* H interstitial defect in amorphous InGaZnO₄, cooling rate = 270 K/ps, charge 0, with H bonded to Zn at 1.70 Å, and 2.33 Å from the nearest O: DFT (r2SCAN) (remark: a learned potential made the glass) Bader charge of H -0.16 e
* gas-phase reaction ZnMe(OiPr) → ZnMe(OH) + propene: transition-state theory on CCSD(T)//PBE0-D3(BJ) (remark: not checked against measurements) log10 of the high-pressure rate constant in s⁻¹ (200 °C) -14.8, log10 of the high-pressure rate constant in s⁻¹ (300 °C) -9.7, log10 of the high-pressure rate constant in s⁻¹ (400 °C) -6.1
* monoclinic zirconia in P2₁/c, monoclinic, Mg_Zr, charge -2: DFT (r2SCAN) distance from Mg to O (the 7th nearest O) 2.51 Å, stretching force constant between Mg and O (the 7th nearest O) -1.7 eV/Å²
* outward diffusion of F at the Si-terminated C54-TiSi2(111) surface, axes a < b < c, the most weakly bound atom of an adsorbed layer of 10.3 F atoms/nm² (7 per cell), with the others left on the surface, from its most stable site up to 2.15 Å deep to that on the surface: r2SCAN+rVV10 + harmonic transition-state theory on rescaled rev-vdW-DF2 geometries and vibrations (remark: not checked against measurements; the clean surface is partly reconstructed; the layer reconstructs the surface, and other reconstructions may be lower; a whole plane shifted sideways, so it may depend on the slab's size; the saddle leads to a state with a displaced host atom) log10 of the rate constant in s⁻¹ (200 °C) 9.4, log10 of the rate constant in s⁻¹ (300 °C) 10.0, log10 of the rate constant in s⁻¹ (400 °C) 10.5
* alpha-quartz silica in P3₂21, trigonal, v_O-F_O associate, charge -1, atom: O with 2 Si at 1.59 to 1.75 Å, 2.4 Å from the defect: DFT (r2SCAN) Bader charge of O (ground state) -1.61 e, change in the Bader charge of O (from the perfect crystal) 0.01 e
* m-hafnium oxide, Mn_Hf, in its lowest form at each charge: hybrid DFT (HSE06) (remark: the supercell may bias an open shell's anisotropy; not checked against measurements) slope of the formation energy with tensile biaxial strain in the (001) plane (charge 0) 179 meV/%, slope of the formation energy with tensile strain under uniaxial stress along [100] (charge 0) 33 meV/%
* B31 nickel monosilicide, v_Ni-mediated Mn_Ni diffusion, path: the lowest for long-range travel: DFT (PBEsol) (remark: a rival form or path lies close; it may have changed its form; not checked against measurements) migration barrier at -2% biaxial strain in the (001) plane 2.345 eV, migration barrier at +2% biaxial strain in the (001) plane 2.309 eV
* S on the Ni sublattice at the Σ7 (321)[1̄11] symmetric tilt GB of CsCl-ordered NiAl, one solute atom per 0.92 nm²: RPBE (remark: not checked against measurements) Rice-Wang change in the work of separation per solute atom (negative if embrittling) (solute left where the cleavage finds it) -1.74 eV